DFT results

Formula, Case, Functional, Remark, Vertical level above valence band of Si (charge -1 to 0) [eV], Relaxation energy after the vertical transition (charge -1 to 0) [eV], Mass-weighted displacement ΔQ between the charge states (0/-1) [amu^½ Å]
interstitial H near the interface of HfO2/SiO2 on Si(110), "3.4 Å into the Si from interface 1, the upper (110) face of Si against SiO2, bonded to 2 Si at charge +1, bonded to 1 Si at charge -1", hybrid DFT (HSE06), one site in one model; a metastable level; its depth differs with its charge; this method missed its lab check; includes rebonding, 0.34, 0.48, 6.1